{"compound": "substitutional In on the Ta site in amorphous Ta50N32O18", "system": "mean across local environments, one per site", "method": "PBEsol on r2SCAN geometries", "remark": "not checked against measurements; a learned potential made the glass; sites were chosen for an easy hop of the host's atom", "vacancy-mediated migration barrier into an adjacent Ta vacancy [eV]": 1.15}
{"compound": "substitutional Re on the Ta site in amorphous TaC", "system": "mean across local environments, one per site", "method": "RPBE on r2SCAN geometries", "remark": "not checked against measurements; a learned potential made the glass; the electronic state varies in some hops; sites were chosen for an easy hop of the host's atom", "vacancy-mediated migration barrier into an adjacent Ta vacancy [eV]": 1.40, "activation energy offset from tantalum self-diffusion by vacancy hopping (migration energy difference minus vacancy binding energy) [eV]": 0.22}
{"compound": "substitutional Pd on the Ta site in amorphous Ta50N32O18", "system": "mean across local environments, one per site", "method": "RPBE on r2SCAN geometries", "remark": "not checked against measurements; a learned potential made the glass; some hops end in hardly any well; sites were chosen for an easy hop of the host's atom", "vacancy-mediated migration barrier into an adjacent Ta vacancy [eV]": 1.83}
{"compound": "substitutional Ga on the Ta site in amorphous TaC", "system": "mean across local environments, one per site", "method": "PBEsol on r2SCAN geometries", "remark": "not checked against measurements; a learned potential made the glass; some hops end in hardly any well; other atoms move most in some hops; some hops don't start from their lowest state; sites were chosen for an easy hop of the host's atom", "vacancy-mediated migration barrier into an adjacent Ta vacancy [eV]": 0.40}